Calculated properties

PBEsol predicts that the band of the bend of CH bonded to two C and Ru (mixed with the C-C stretch of CH bonded to two C and Ru; the 4th highest in wavenumber of 5 such; 2 modes per cell) at the reacting site before the step O-Ru(C5H5)* + H2O + H2O → O-Ru(OH)* + CpH + H2O (earlier: RuCp2 binds at O-H and loses Cp as CpH) on α-cristobalite SiO2(101) with 4.9 single silanols per nm² (1.6 nm² cell) (remark: not checked against measurements) has an infrared intensity (per cell, field normal to the surface) of 88 km/mol.